Calculated properties

Task: estimate the r²SCAN+rVV10 result for the band of the skeletal bend at CH bonded to two C and Ir (mixed with the skeletal bend at Ir bonded to four C and two O; the higher in wavenumber of 2 such; one mode per cell) at the reacting site after the step O-H* + Ir(EtCp)(cod) → O-Ir(cod)* + EtCpH (cod = 1,5-cyclooctadiene) on hydroxylated α-cristobalite SiO$_{2}$(101) (single silanols, 4.9 OH/nm²) (1.6 nm² cell) (remark: such values missed their lab check in r2SCAN+rVV10; the product may have lower forms).
Answer: harmonic frequency 709 cm⁻¹

Q: What does PBEsol at r²SCAN's lattice give for a H–O defect pair ($\mathrm{H_{i}}$–$\mathrm{O_{N}}$) in c-BN (charge 0, C3v symmetry, local vibrational mode: the 2nd highest of 2, a bend or wag of H across its bond to B, 2-fold degenerate)?
A: The harmonic vibrational frequency is 1858 cm⁻¹.

Task: estimate the PBEsol at r²SCAN's lattice result for a P–As defect pair ($\mathrm{P_{Te}}$–$\mathrm{As_{Te}}$) in CdTe (charge +1, Cs symmetry, local vibrational mode: the highest of 4, mainly a stretch of As-P).
Answer: harmonic mode frequency ω (64-site supercell, Brillouin zone sampled at one point) 358 cm⁻¹

Q: What does r²SCAN+rVV10 give for the band of the rock of CH3 bonded to N (mixed with the umbrella of CH3 bonded to Si; the highest in wavenumber of 3 such; one mode per cell) at the reacting site after the step SiMe3* → SiMe2* + Me* (earlier: SiMe3(NMe2) dissociates at its bond to NMe2) on clean Al(111) surface (1.1 nm² cell) (remark: such values missed their lab check in r2SCAN+rVV10; the product may have lower forms)?
A: The harmonic frequency is 1226 cm⁻¹.